Simulation summary

At the DFT-HSE06 level, AgAu3Hg4S4 [P-1] (remark: doubtful: it includes the strain energy of another functional's geometry) shows an excess enthalpy over a mechanical mixture of C2/m AuHgS and C2/m AgHgS of -0.862 meV/atom.